r2SCAN on HSE06 geometries run on cubic boron nitride, V_{N}–C_{N} pair, charge +1, spin 1/2, about Cs symmetry, nucleus: B with 3 N at 1.57 Å and 1 C at 1.62 Å, 5.28 Å from the atom with the most spin finished: e²qQ/h for ¹¹B = -0.85 MHz, Voronoi atomic spin population ρ = 0.017 electrons
HSE06 run on 4H-silicon carbide [P6_3mc, No. 186], P_{C}–B_{C} pair, 4H polytype, charge +1, spin 1/2, on the quasi-cubic site of C and the quasi-cubic site of C, about C1 symmetry, nucleus: B with 4 Si at 1.93 to 2.01 Å, part of the defect and with the most spin finished: e²qQ/h for ¹¹B = 2.05 MHz, quadrupolar asymmetry parameter η_Q = 0.29, Voronoi atomic spin population ρ = 0.333 electrons, l = 0 projected spin population in the atom's PAW sphere = 0.010 electrons, p-projected spin magnetization within the atom's PAW sphere = 0.190 electrons